First-principles data

monoclinic ZnNiP4O12 (C2/c), (1 1 -1)-oriented surface, outermost layer a half-occupied layer of O, subsurface Zn (out of ZnO), O, PO, O, O, O, PO, P (out of PO) and O and, on the other side, outermost layer O (out of PO), subsurface P, O, O (out of ZnO), a half-occupied layer of O and 2 O; r2SCAN+U; average surface energy of the two slab faces 0.68 J m⁻²; filled surface-state level above Ev 1.25 eV; unoccupied surface-state position below the conduction band edge 1.02 eV; mean surface stress (fxx + fyy)/2 (tension positive) 0.9 N/m
orthorhombic Ba4PtTi2O10 (Cmce), La-on-Ba substitution, on the 8f position with (x, y, z) = (0, 0.03, 0.36); DD-RSH-CAM (remark: further charges may be stable); transition level (1-/1+) above Ev 3.46 eV; transition level (1-/1+) below Ec 1.70 eV
monoclinic yttrium oxide, (1 0 0)-oriented surface, outermost layer O, subsurface Y, from the bulk band edges; r²SCAN; conduction band minimum below the vacuum level 0.98 eV; vs experimental value: Y2O3 (Ia-3): electron affinity = 1.84 eV
zircon-type lutetium orthovanadate (I41/amd), vanadium-on-Lu antisite defect, growth conditions giving the lowest defect formation energy; r2SCAN with HSE06 band edges; formation energy (EF = Eg/2) 1.21 eV
Cs2Au2SnS4 (Fddd), (001) surface, ending in CsAu over 2 S, from the bulk band edges; r2SCAN+rVV10; VBM depth below vacuum 5.21 eV
orthorhombic BaSiN2 (Cmce), S-on-N substitution, on the 8f position with (x, y, z) = (0, 0.1, 0.42); r2SCAN with HSE06 band edges (remark: further charges may be stable); transition level (1-/1+) above Ev 3.35 eV; transition level (1-/1+) below Ec 0.78 eV
zinc-blende boron arsenide, C diffusing interstitially, neutral charge state, unpaired electrons: 2; HSE06 (remark: If the spin changes on the way, to 0 unpaired electrons, the barrier in r2SCAN could be as low as 0.84 eV; If the spin changes on the way, to 0 unpaired electrons, the barrier in HSE06 could be as low as 0.78 eV; this method missed its lab check); barrier to long-range migration in 3D 1.05 eV
La2MgNiO6 (R-3), Ca on La's site; r2SCAN with HSE06 band edges; donor level (0/1+) above Ev 0.34 eV; donor level (0/1+) below Ec 2.33 eV; acceptor level (1-/0) above Ev 0.38 eV; acceptor level (1-/0) below Ec 2.29 eV
monoclinic Y6C2PSe3 (C2/m), (0 0 1)-oriented surface, outermost layer a half-occupied layer of P, subsurface Y; r²SCAN; direction-averaged surface stress (tensile positive) 1.0 N/m
BaSr2GaO4F (I4/mcm), (101) surface, ending in half a plane of O2F over Sr; r²SCAN; filled surface-state level above Ev 0.42 eV; unoccupied surface-state position below the conduction band edge 0.97 eV; direction-averaged surface stress (tensile positive) 0.5 N/m
RbTiO(PO4) (Pna21), F on O's site, site 4a at 0.22 0.55 0.68; r2SCAN with HSE06 band edges; emission linewidth at 300 K for hole capture by the 0 charge state 0.57 eV
rhombohedral MgAl2Se4 (R-3m), H interstitial, growth conditions giving the lowest defect formation energy; r2SCAN+rVV10 with HSE06 band edges; formation energy (EF = Eg/2) 1.31 eV
HgCd7Te8 (F-43m), Te on Hg's site; r2SCAN+rVV10 with HSE06 band edges (remark: further charges may be stable); double donor level (1+/2+) above Ev 0.17 eV; double donor level (1+/2+) below Ec 1.11 eV; donor level (0/1+) above Ev 0.40 eV; donor level (0/1+) below Ec 0.88 eV
orthorhombic CaMg4Ag (Pmma), (1 0 1)-oriented surface, outermost layer Mg, subsurface Ca and, on the other side, outermost layer Ca, subsurface Mg; r²SCAN; average surface energy of the two slab faces 0.78 J m⁻²; mean surface stress (fxx + fyy)/2 (tension positive) 0.2 N/m
cinnabar-type mercury telluride, (10-10)-oriented surface, outermost layer Te, subsurface Hg; r2SCAN+rVV10; direction-averaged surface stress (tensile positive) 0.2 N/m
hexagonal calcium hydroxychloride (P63mc), native O interstitial; HSE06; donor level (0/1+) above Ev 0.89 eV; donor level (0/1+) below Ec 6.00 eV; acceptor level (1-/0) above Ev 3.46 eV; acceptor level (1-/0) below Ec 3.44 eV; double acceptor level (2-/1-) above Ev 3.60 eV; double acceptor level (2-/1-) below Ec 3.30 eV
triclinic Pb2Se5 (P1), (1 0 0)-oriented surface, outermost layer 2 Se, subsurface Se, from the bulk band edges; r2SCAN+rVV10; conduction band minimum below the vacuum level 5.00 eV
Cs2RbFe(CN)6 (P21/c), (10-1) surface, ending in N over C, N and N; r²SCAN; filled surface-state level above Ev 0.45 eV; direction-averaged surface stress (tensile positive) -0.2 N/m
NpAsS (P21/m); r²SCAN; density of states at the Fermi energy including spin-orbit interaction 0.15 per eV per atom
orthorhombic lanthanum scandate, La-on-Sc antisite defect; HSE06; double donor level (1+/2+) above Ev 0.15 eV; double donor level (1+/2+) below Ec 5.70 eV; donor level (0/1+) above Ev 0.44 eV; donor level (0/1+) below Ec 5.41 eV
BaSnS3 (Pnma), (001) surface, ending in half a plane of S over Sn, S, Ba, S, S, Ba, S, Sn and 2 S, from the bulk band edges; r2SCAN+rVV10; VBM depth below vacuum 6.29 eV
orthorhombic Cu3NbSe2S2 (Cmm2), Co-on-Nb substitution; r2SCAN with HSE06 band edges; donor level (0/1+) above Ev 0.32 eV; donor level (0/1+) below Ec 1.99 eV; acceptor level (1-/0) above Ev 1.09 eV; acceptor level (1-/0) below Ec 1.22 eV; double acceptor level (2-/1-) above Ev 2.20 eV; double acceptor level (2-/1-) below Ec 0.12 eV
CuAu-I ordered In0.5Ga0.5As (P-4m2), Be-on-Ga substitution next to an In vacancy defect, chemically ordered alloy; r²SCAN (remark: Be_Ga–v_In(0) can rearrange into a lower defect; the host may rearrange around Be_Ga–v_In(0); Be_Ga–v_In can rearrange into a lower defect); transition level (2-/0) above Ev 0.29 eV
BaSr2O3 (Immm), interstitial H, in the growth that favours it most; r2SCAN with HSE06 band edges; charge-state +1 formation energy (EF at the VB maximum) -1.03 eV; charge-state -1 formation energy (EF at the VB maximum) 4.56 eV